First-principles data

r²SCAN predicts that hexagonal LaHfNi$_{4}$Al$_{2}$ [P-6m2] has an orbital-resolved DOS at E$_{F}$ for La 5d (eV⁻¹ per La atom) of 1.21, an orbital-resolved DOS at E$_{F}$ for La 4f (eV⁻¹ per La atom) of 0.089, an orbital-resolved DOS at E$_{F}$ for Hf 5d (eV⁻¹ per Hf atom) of 0.80, an orbital-resolved DOS at E$_{F}$ for Ni 3d (eV⁻¹ per Ni atom) of 0.41 and an orbital-resolved DOS at E$_{F}$ for Al 3p (eV⁻¹ per Al atom) of 0.57.
r²SCAN gives tetragonal CrIr$_{2}$Zn$_{2}$ [I4/mmm] an orbital-resolved DOS at E$_{F}$ for Cr 3d (eV⁻¹ per Cr atom) of 0.65, an orbital-resolved DOS at E$_{F}$ for Ir 5d (eV⁻¹ per Ir atom) of 0.27 and an orbital-resolved DOS at E$_{F}$ for Zn 3d (eV⁻¹ per Zn atom) of 0.005.
r2SCAN+U gives trigonal CoPtIrO$_{6}$ [P-31c] a net magnetic moment μ of 0.00 μ_B/atom.
r2SCAN+rVV10 predicts that trigonal Gd$_{2}$TeS$_{2}$ [P-3m1] has a maximum spin moment within an atomic sphere of 6.97 Bohr magnetons.
r2SCAN shifted to the HSE06 gap predicts that KCu3S2 [C2/m] has a RI (long-wavelength limit) of 2.62, an electronic contribution to the dielectric constant of 6.87, a RI at 589 nm of 2.99, a long-wavelength Δn of 0.193, a 589 nm birefringence of 0.365 and a photon energy at which the direct absorption coefficient reaches 1 μm⁻¹ of 1.70 eV.
r²SCAN predicts that tetragonal LaCu$_{9}$Al$_{2}$ [I4$_{1}$/amd] has a Re ε$_{r}$ at 633 nm wavelength of -11 and an imaginary permittivity ε″ at 633 nm of 9.4.
r²SCAN gives tetragonal LaGa$_{6}$ [P4/nbm] a CIE L* of 83, an a* (CIELAB colour) of 1, a CIE b* of 3 and a chroma C* of 3.
r²SCAN gives orthorhombic Ca$_{5}$Ir [Pnma] a 5d-projected electron count per Ir site in the occupied bands of 8.9 and an Ir 5d-band center vs. E$_{F}$ (occupied states) of -2.04 eV.
r²SCAN gives orthorhombic Sc$_{5}$W$_{2}$C$_{7}$ [Cmmm] a free-carrier plasma energy without interband screening of 2.59 eV, a lowest of the three principal unscreened plasma energies of 1.35 eV, a first (lowest) plasmon energy of 14.37 eV, a solar absorptance α$_{s}$ (opaque) of 55 %, a visible transmittance T$_{vis}$ at a film thickness of 10 nm of 30 % and a hyperbolic spectral bandwidth Δ(ħω) of 0.13 eV.
r²SCAN gives tetragonal Cu$_{4}$ScSe$_{4}$ [I-42m] an orbital-resolved DOS at E$_{F}$ for Cu 3d (eV⁻¹ per Cu atom) of 0.52, an orbital-resolved DOS at E$_{F}$ for Sc 3d (eV⁻¹ per Sc atom) of 0.39 and an orbital-resolved DOS at E$_{F}$ for Se 4p (eV⁻¹ per Se atom) of 0.56.
r²SCAN predicts that tetragonal Y$_{4}$Sn$_{2}$N [I4/mmm] has a bulk modulus K of 78 GPa.
HSE gives monoclinic C$_{6}$H$_{5}$NO$_{4}$S [P2$_{1}$/c] a computed band-gap energy of 3.33 eV.